First-principles data

[HSE12s] MgTaGe (space group P4/nmm), (001) surface, 14.0 Å film: work function = 4.04 eV
[HSE06 hybrid DFT] tetragonal La3Co2Si2N3 (space group I4/mmm), (100) surface, 7.5 Å thick film: work function = 2.73 eV
[GGA-PBEsol] rhombohedral PdNi7 (space group R-3m), (11-20) surface, 3.8 Å thick film: work function = 4.63 eV
[r2SCAN meta-GGA] tetragonal ZrPS (space group P4/nmm), (100) surface, 5.3 Å thick film: work function = 4.04 eV
[HSE06 hybrid DFT] Ca4Ag2ZnGa (space group R-3m), (11-20) surface, 7.7 Å film: work function = 3.17 eV
[GGA-PBEsol] tetragonal La4YCu5 (space group P4/mmm), (110) surface, 5.0 Å thick film: work function = 2.75 eV
[r2SCAN meta-GGA] tetragonal americium oxychloride (AmOCl) (space group P4/nmm), (100) surface, 9.9 Å thick film (remark: doubtful): work function = 4.07 eV
[DFT-LDA] MoReS3Te (space group Pm), sheet, 3 layers (remark: doubtful): work function = 4.09 eV
[HSE06 hybrid DFT] trigonal Nb3V4Sn2 (space group P-3m1), (11-20) surface, 9.0 Å thick film: work function = 4.21 eV
[LDA+SOC] orthorhombic dihafnium nitride (Hf2N) (space group Pnnm), (001) surface, 4.8 Å thick film: work function = 3.75 eV
[DFT-LDA] tetragonal Ti3SnC (space group P4/mbm), (100) surface, 5.9 Å thick film: work function = 3.20 eV
[HSE06 hybrid DFT] WIr, (110)-cut slab, t ≈ 8 Å, outermost Ir atoms replaced with Al: work function = 4.17 eV